First-principles data

| Crystal | System | Method | Remark | Result |
|---|---|---|---|---|
| the reaction O2* → 2 O* on Ru(10-15) precovered with 0.6 cymene per nm² | 1.69 nm² cell, cymene: p-cymene | r2SCAN+rVV10//rev-vdW-DF2 | the same calculation in rev-vdW-DF2 missed its lab check on clean surfaces' barriers; an adsorbed state may be short-lived; it may split as it lands; the search may have missed a lower arrangement of the layer | activation energy from the adsorbed reactant 0.26 eV |
| the reaction SiH3Cl* → SiH2Cl* + H* on Si-terminated NiSi2(111) precovered with 1.7 PF3 per nm² | 1.15 nm² cell | optB88-vdW//rev-vdW-DF2 | the same calculation in rev-vdW-DF2 missed its lab check on clean surfaces' barriers | activation energy from the adsorbed reactant 0.75 eV; transition-state energy referenced to the vapour-phase reactant 0.33 eV; transition-state energy relative to that on the clean surface, both referenced to the gas phase 0.12 eV |
| elementary step HCHO* → HCO* + H* over Mo(110) in the presence of 1.7 adsorbed PhEt molecules per nm² | 1.75 nm² cell, PhEt: ethylbenzene | optB88-vdW//rev-vdW-DF2 | the same calculation in rev-vdW-DF2 missed its lab check on clean surfaces' barriers; the search may have missed a lower arrangement of the layer | activation energy from the adsorbed reactant 0.41 eV; E_a,rev (from separately adsorbed products) 0.89 eV |
| surface dissociation step CH3N(CH)CH2* + * → CH3N(CH)CH* + H* on Al/Ru-terminated RuAl(110) | - | optB88-vdW//rev-vdW-DF2 | the same calculation in rev-vdW-DF2 missed its lab check | activation energy from the adsorbed reactant 0.42 eV |